First-principles data

According to PBEsol+D3, Se5S3 (space group P1) (remark: doubtful: the gap is so narrow that the bands may be inverted) has a harmonic average of the effective mass of holes over crystal directions of 0.247 m₀. At the HSE06 level, Sc2MnFeCGe2 (space group Cm) shows a net spin moment of 0.67 μ_B/atom.